Calculated properties

a-Al$_{2}$O$_{3}$ functionalized with OH at 7.2 groups/nm², Cl atom (in Cl3Hf; bonded to Hf, and to Al of the surface) of the adsorbed product of the step O-H* + HfCl4 → O-HfCl3* + HCl, coverage 0.90 per nm² by r2SCAN on r2SCAN+rVV10 geometries (remark: one small patch, and a learned potential made the glass; the surface is metastable, as it has a lower form; the product may have lower forms) => atoms-in-molecules (AIM) charge on Cl in the ground state -0.75 e, Bader charge on core-ionised Cl, counting the hole's positive charge 0.01 e, screening electrons gained by the adsorbate with the core hole (Bader count, which overstates charge transfer) 0.16
unpassivated silicon (100) in the p(2×2) tilted-dimer structure, Cl atom (in Cl2MoO; bonded to Mo; Cl-Mo 2.32 Å) of reacted MoOCl4 (split into Cl2MoO (on Si) and 2 × Cl (on Si)), coverage 0.85 per nm² by r2SCAN on r2SCAN+rVV10 geometries (remark: other products may be lower; less sure, as electrons probably drifted into a level that the hole pulls down) => Bader charge on core-ionised Cl, counting the hole's positive charge 0.01 e, screening electrons gained by the adsorbate with the core hole (Bader count, which overstates charge transfer) 0.38
α-quartz SiO$_{2}$(0001) with a geminal silanol surface concentration of 9.7 × 10¹⁴ cm⁻², Cl atom (bonded to Ta; Cl-Ta 2.26 Å) of intact adsorbed TaCl5, coverage 0.70 per nm² by r2SCAN on r2SCAN+rVV10 geometries => atoms-in-molecules (AIM) charge on Cl in the ground state -0.46 e, Bader charge on core-ionised Cl, counting the hole's positive charge 0.14 e, screening electrons gained by the adsorbate with the core hole (Bader count, which overstates charge transfer) 0.11
Ru(0001), with a quarter layer of O in hcp hollows (2×2), Cl atom (bonded to Zr, and to Ru of the surface; one of 2 alike) of intact adsorbed ZrCl4, coverage 0.99 per nm² by r2SCAN on r2SCAN+rVV10 geometries => atoms-in-molecules (AIM) charge on Cl in the ground state -0.59 e, Bader charge on core-ionised Cl, counting the hole's positive charge -0.02 e, screening electrons gained by the adsorbate with the core hole (Bader count, which overstates charge transfer) 0.56